First-principles data

- alpha-Al₂O₃ in R3̄c, F(O)-Y(Al) complex, in the q = -1 charge state: r²SCAN (remark: such values missed their lab check, which had only other elements) initial-state chemical shift of the aluminum 2p binding energy for one atom 2.2 Å from the centre of the defect, referenced to the perfect lattice -0.21 eV, initial-state chemical shift of the aluminum 2p binding energy for one atom 2.3 Å from the centre of the defect, referenced to the perfect lattice -0.77 eV, initial-state chemical shift of the aluminum 2p binding energy for one atom 2.5 Å from the centre of the defect, referenced to the perfect lattice -1.27 eV, initial-state chemical shift of the aluminum 2p binding energy for one atom 3.0 Å from the centre of the defect, referenced to the perfect lattice -0.17 eV
- dissociation of adsorbed Si₃H₈ into adsorbed SiH₃SiHSiH₃ and H on Cl-covered, Si-terminated tetragonal WSi₂(112) (8.0 Cl nm⁻²), 1.24 nm² of surface per periodic cell: harmonic transition-state theory on rev-vdW-DF2 (remark: this method missed its lab check on clean surfaces' barriers; the layer has a lower arrangement that the search missed; the surface itself rearranges; counts from the reactant's rearranged layer; the top may be too high, as its layer is in a higher form than the reactant's; may include a further rebuilding of the surface) log10 of the reactive sticking probability at 300 °C, assuming no blocking by the layer -15.0
- gaseous Y(SH), name: (sulfanyl)yttrium: binary-encounter-Bethe (BEB) theory on G0W0 levels//ωB97X-D3(BJ) (remark: not checked against measurements) total cross section for ionization by electron impact at 8 eV 1.23 Å², total cross section for ionization by electron impact at 10 eV 2.55 Å², total cross section for ionization by electron impact at 12 eV 4.13 Å², total cross section for ionization by electron impact at 15 eV 6.15 Å², total cross section for ionization by electron impact at 20 eV 8.45 Å², total cross section for ionization by electron impact at 30 eV 10.6 Å²
- clean Rh(111), ordered monolayer of the alcohol C8H18O (R-OH → RO* + ½ H2, R = octyl), Γ = 5.36 molecules nm⁻², 1/cell: r²SCAN+rVV10 on rev-vdW-DF2 geometries (remark: this kind of calculation missed its lab check; such changes were mostly too negative) work function shift ΔΦ on coating -1.57 eV
- O vacancy with added H and Cl near the interface of Si4O5N2 on Si(001), distance from interface 1 into the amorphous Si₄O₅N₂: 0.3 Å: HSE (remark: one site in one model; shallow levels aren't counted; its depth differs with its charge) stable charge state throughout the Si band gap 0.00 e
- amorphous In-Ga-Zn-O (In:Ga:Zn = 1:2:1), O atom (bonded to 1 In and 2 Ga; 3.18 Å from the defect) at an O vacancy with one H 2.4 Å away (charge -1; as H on metal; the missing O was bonded to 3 Ga; the metals nearest to the vacant site are Ga at 1.4 Å, Zn at 2.0 Å, Ga at 2.3 Å, Zn at 3.0 Å and Ga at 3.2 Å): LAK on r²SCAN geometries (remark: such values missed their lab check; a learned potential made the glass; metals trap two of the electrons, and in HSE06 such forms are almost never as stable as charge +1) ¹⁷O quadrupole coupling constant (C_Q) 3.26 MHz
- CH₂CHNH₂ on Al-terminated Ni₂Al₃(101̄1): RPBE//rev-vdW-DF2 (remark: the same calculation in rev-vdW-DF2 missed its lab check on binding energies) harmonic Gibbs free energy of adsorption at 10 Pa and 200 °C -0.13 eV, harmonic Gibbs free energy of adsorption at 10 Pa and 300 °C 0.16 eV, harmonic Gibbs free energy of adsorption at 10 Pa and 400 °C 0.44 eV
- (101)-oriented alpha-cristobalite SiO₂ with a silanol number of 4.9 OH/nm2 (all single silanols), reaction Ga-O-H* + ZnEt2 → Ga-O-ZnEt* + C2H6 (next cycle's ligand exchange; following O-H* + GaMe3 → O-GaMe2* + CH4 and then O-GaMe2* + H2O → O-GaMe(OH)* + CH4 and then O-GaMe(OH)* + H2O → O-Ga(OH)2* + CH4; the grafted Ga is bonded to one O and one OH of the surface), calculated in a cell of 1.63 square nanometers: r²SCAN+rVV10 (remark: this method missed its lab check on barriers; the starting surface has a lower form) E_act (adsorbed reactants → TS) 0.94 eV, energy of the activated complex with the isolated reactants taken as zero 0.13 eV, reverse barrier from the adsorbed products 1.77 eV, overall ΔE‡ including the desorption step (greatest rise from any state to any that follows it) 0.94 eV
- one additional H atom incorporated in an amorphous Cu₆₀Zr₄₀ matrix, single cell, highest saddle of the easiest percolating path, neighbours Cu 1.70, Zr 2.01, Zr 2.06 Å, no ZPE: r²SCAN (remark: this method missed its lab check on diffusion barriers; for H in metallic glasses such barriers are mostly above the measured ones; a learned potential made the glass) overall activation barrier per atom for permeation from H₂ in the gas phase -0.15 eV, activation energy for diffusion 0.75 eV
- out-diffusion of hydrogen at the (0001) face of ruthenium, most weakly bound atom of a 15.7 atoms/nm² H adlayer (9 per cell), the rest remaining adsorbed, from its most stable site at a depth of 2.15–4.3 Å to its most stable subsurface site within 2.15 Å of the surface: r²SCAN+rVV10 on rescaled rev-vdW-DF2 geometries (remark: not checked against measurements; not the effective barrier, as the route passes a lower minimum that would trap the atom) ETS − EIS without zero-point energy 0.71 eV
- an extra Ge atom in amorphous La2O3, charge +4, Fermi level at mid-gap, mean over cells' lowest sites: r²SCAN (remark: not checked against measurements; a learned potential made the glass; the glass settled further in some cells) insertion energy relative to bulk Ge -0.09 eV, solution energy referenced to the isolated Ge atom -3.96 eV
- interstitial oxygen near the interface between amorphous Al₂O₃ and bixbyite In₂O₃(001), 2.7 Å into the amorphous Al2O3 from interface 2, bonded to 1 Al + 1 In + 1 O at charge +2, bonded to 2 Al + 2 In at charge -2, Fermi level at the VBM of bixbyite In2O3, against O2 molecules: HSE (remark: one site in one model; its depth differs with its charge; not checked against measurements) defect formation energy in charge state +1 -0.17 eV
- O-covered Mo(110) (0.50 ML, threefold sites, 2×1), Cl atom (bonded to 3 Mo of the surface) of reacted ClF3 (split into Cl (on Mo) and 3 × F (on Mo)), θ = 0.89 nm⁻²: r²SCAN on r²SCAN+rVV10 geometries (remark: other products may be lower) net Bader charge of the chlorine atom in the ground state -0.49 e, Q_Bader of Cl (final state, incl. core-hole charge) 0.00 e, Bader electrons gained by the adsorbate upon core-hole creation (overestimates the charge transfer) 0.55
- hydroxylated rutile SnO2(110), with 4.7 terminal OH and 4.7 bridging OH per nm², reaction O-InCl2* + H2O → O-InCl(OH)* + HCl (co-reactant's ligand exchange; following O-H* + InCl3 → O-InCl2* + HCl; the grafted In is bonded to one O and one OH of the surface), 1.29 nm² cell: HSE06-D3(BJ)//r²SCAN+rVV10 (remark: not checked against measurements; sensitive to the slab's thickness) adsorption energy prior to reaction, negative for binding -0.91 eV, E(separated products, best site found) − E(separated reactants) 0.57 eV, reaction energy from separated reactants to adsorbed products, before desorption 0.20 eV
- wet-etch step in which aqueous F⁻ breaks the Ge-N bond of GeF₃-NH₂ (a surface cluster model of surface-oxidized germanium nitride), 3 additional explicit H₂O, etchant at 1 mol L⁻¹, associative reaction path: r²SCAN-D4/SMD//B3LYP-D4 (remark: this method missed its lab check; no saddle was found, so a constrained structure stands in for it) relative Gibbs energy of TS1 (Ge-O formation, 25 °C, separated reactants taken as zero) 23.6 kJ/mol
- RuF₅/RuAl(100) (Al termination, CH₃ precoverage 5.6 nm⁻²), 1.07 nm² of surface per periodic cell: rev-vdW-DF2 (remark: the layer rearranges into a higher form than its reference, and a lower one may exist) nearest-neighbour Ru_ads–Al_surf distance 2.69 angstrom, shortest adsorbate-surface Ru-Ru bond length 3.04 angstrom, nearest-neighbour F_ads–Al_surf distance 1.77 angstrom, r_max(Ru–F), adsorbate-internal bonds 2.11 angstrom
- Y atom dissolved interstitially in amorphous In₂O₃, charge state +3, EF at midgap, averaged over the lowest-energy site of each cell: DD-PBE0 on r²SCAN geometries (remark: not checked against measurements; a learned potential made the glass) solution energy referenced to the isolated Y atom -13.39 eV
- ordered Hf₀.₅Zr₀.₅O₂ in Pc, Si(Hf)-W(Hf) complex, polar orthorhombic phase, Hf and Zr in alternate (001) planes, charge 0, spin 1, about C1 symmetry, nucleus: O with 1 W at 2.06 Å, 1 Hf at 2.10 Å and 1 Zr at 2.14 Å, 2.06 Å from the atom with the most spin: PBEsol on HSE06 geometries Fermi contact hyperfine coupling a_iso of ¹⁷O 3.19 MHz, ¹⁷O dipolar hyperfine coupling T (A∥ = a_iso + 2T) 1.94 MHz, ¹⁷O CQ 2.06 MHz, net spin within the atom's Voronoi cell 0.082 electrons
- wurtzite ZnO, Pt(Zn), lowest formation energy configuration for each q: DD-r²SCAN (remark: not checked against measurements) lowest eigenvalue of the elastic dipole tensor in charge state +1, with the Fermi level at the VBM (positive for lattice expansion) 3.0 eV, elastic dipole P_mid (intermediate eigenvalue, positive for outward expansion of the crystal), charge +1, EF = VBM 6.6 eV, highest principal component of the elastic dipole tensor, P_max (charge state +1, Fermi level at the valence band maximum, positive for expansion of the host) 16.3 eV
- amorphous ternary oxide containing indium and zinc in a mole ratio of 1 to 2, Zn atom (bonded to 4 O; 3.72 Å from the defect) at an O vacancy holding two H (charge 0; as two H on metals; the missing O was bonded to 1 In and 3 Zn; nearest metals Zn at 1.9 Å, Zn at 2.0 Å, In at 2.1 Å, Zn at 2.7 Å and Zn at 2.9 Å): HSE06 on r²SCAN geometries (remark: such values missed their lab check; a learned potential made the glass) ⁶⁷Zn NMR quadrupolar coupling parameter C_Q 35.4 MHz
- gas-phase dissociation Co(C2Me2)(CO)2(NO) → Co(C2Me2)(CO)(NO) + CO, C2Me2: 2-butyne: B2GP-PLYP-D3(BJ)//ωB97X-D3(BJ) (remark: not checked against measurements) bond dissociation energy (BDE) at 0 K 0.97 eV
- amorphous ternary oxide containing gallium and zinc in a mole ratio of 2 to 1, O atom (bonded to 1 Ga and 3 Zn at 1.92 to 2.12 Å), defect-free, melt-quenched sample 5: HSE06 on r²SCAN geometries (remark: such values missed their lab check; a learned potential made the glass) ¹⁷O quadrupole coupling constant (C_Q) -1.40 MHz
- amorphous ternary oxide containing indium and gallium in a mole ratio of 2 to 1, In atom (bonded to 5 O; to 6 O without the defect; 2.11 Å from the defect) at an O vacancy (charge 0; the missing O was bonded to 2 In and 2 Ga; nearest metals In at 1.7 Å, Ga at 1.7 Å, In at 2.1 Å, Ga at 2.9 Å and Ga at 3.6 Å): HSE06 on r²SCAN geometries (remark: such values missed their lab check, which had only other elements; a learned potential made the glass; includes a lasting rearrangement of the glass) ¹¹⁵In quadrupolar coupling constant C_Q 264 MHz
- Cl loss from SiHCl₃* to give SiHCl₂* and Cl* on the Si-terminated (111) facet of CoSi₂ already carrying 5.4 Co adatoms per nm², 1.12 nm² of surface per periodic cell: r²SCAN+rVV10//rev-vdW-DF2 (remark: the same calculation in rev-vdW-DF2 missed its lab check on clean surfaces' barriers; may include the slab's own magnetism; the program warned about an electronic state; DFT didn't follow the whole path; it binds differently on the clean surface) ΔEa,app (covered − clean), with gas-phase reference states -1.22 eV
- reaction SiHCl3* → SiCl3* + H* on Si-terminated PtSi(011) (axes b < a < c) precovered with 3.8 PF3 per nm², 1.58 nm² of surface per periodic cell: harmonic transition-state theory on RPBE//rev-vdW-DF2 (remark: the layer has a lower arrangement that the search missed; may be too fast, as any rise to the separated fragments isn't counted) log10 of the reactive sticking probability at 300 °C, assuming no blocking by the layer -15.3
- the reaction Si3H8* → SiH3SiH2SiH2* + H* on Si-terminated MnP-type RhSi(011) (axes b < a < c) precovered with 4.4 CH2CHCH2 per nm², 1.58 nm² cell: RPBE//rev-vdW-DF2 (remark: the layer rearranges into a higher form than its reference, and a lower one may exist; the reactant is unbound in this method, so this means little) intrinsic activation energy of the surface step, from the adsorbed reactant 2.23 eV
- amorphous Si₃N₄ slab bearing 4.3 NH₂ and 4.3 NH per square nanometer of surface, etch step (*N)SiF3 + HF(g) + HF(g) → *NH + HF(g) + SiF4(g) (HF breaking the last Si-N back bond, with a second HF as the proton's relay; once the site has reacted with 2 HF; the site also has a dative bond to *NH2), initial coordination shell of Si: three F at 1.61, 1.61 and 1.63 Å, two N at 1.73 and 2.15 Å, rupture of the 1.73 Å bond, supercell area 1.16 nm²: rev-vdW-DF2//r²SCAN+rVV10 (remark: not checked against measurements; its edge-sharing tetrahedra may be unusually reactive; one patch of a glass that a learned potential made; one site of one small amorphous model; the surface is metastable, as it has a lower form) energy of reaction for infinitely separated reactants and products -0.45 eV
- cubic Si in Fd3̄m, niobium on the silicon site at the undissociated screw dislocation, Burgers vector 1/2⟨110⟩, line along ⟨110⟩, core structure: glide set, reconstructed with a double period, one defect per 15.4 Å of line: r²SCAN (remark: this method missed its lab check) defect–dislocation binding energy at EF = EV + 0.21 eV, positive for attraction 1.72 eV, defect–dislocation binding energy at EF = EV + 0.57 eV, positive for attraction 1.54 eV
- a Si vacancy near the interface of SiO2 on relaxed Si0.5Ge0.5(001), 0.8 Å into the Si0.5Ge0.5 from interface 2, at a site bonded to 1 Ge + 2 O + 1 Si: r²SCAN (remark: one site in one model; one charge is only metastable; the defect moves or rebonds away from this site; the same calculation in HSE06 missed its lab check) E(0/-1) − EV, with EV of Si₀.₅Ge₀.₅ -0.01 eV
- short-circuited TaC(111)/wz-ZnO(0001)/TaC(111) heterostructure with each electrode terminated by its Ta plane, 8 cation planes thick, rock-salt TaC strained to fit the film, single domain, at the interface that the polarization points away from: r²SCAN+rVV10 (remark: not checked against measurements; an interface reacted) interface distance d from the film's terminal cations to the electrode's first atomic layer 2.71 angstrom, Δz_buckling (first electrode layer) 0.00 angstrom, net Bader charge on the half of the electrode adjacent to the interface 4.40 e/nm², average atoms-in-molecules (AIM) charge q(O) of the film's outermost oxygen -1.30 e, maximum O–cation rumpling at the film's termination (positive for O outward) 0.65 angstrom
- a Si dangling bond (backed by two C and one O) near the interface of SiO2 on 3C-SiC(001), 0.7 Å into the 3C-SiC from interface 1, total charge 0, reaction: Si• + H2 → Si-H + H: r²SCAN+rVV10 (remark: one path at one site in one model; the same calculation in HSE06 missed its lab check) ETS − EIS 0.69 eV
- amorphous ternary oxide containing indium and zinc in a mole ratio of 5 to 1, O atom (bonded to 2 In and 1 Zn; 2.96 Å from the defect) at interstitial H (charge +1; as a hydroxyl; nearest metals In at 2.5 Å, In at 2.6 Å, In at 2.7 Å, In at 2.8 Å and Zn at 2.9 Å): r²SCAN (remark: not checked against measurements; a learned potential made the glass; without the cell's charged background, about 0.2 eV higher per unit of positive charge; with the core hole its sign may differ) O 1s binding energy shift in the initial-state approximation, relative to the O mean in the pristine film -0.52 eV, ΔEB(O 1s, initial state) with respect to the same site in the defect-free cell -0.03 eV